Simulation summary

Formula  Symmetry  System  Functional  Surface energy σ [J/m^2]
(101) Be$_{15}$Sn$_{16}$BP$_{32}$ surface  P$\bar{4}$  -  r2SCAN  0.94
tantalum palladium silicide (Ta$_{11}$PdSi$_{24}$)  C2  (111) face  r2SCAN  1.86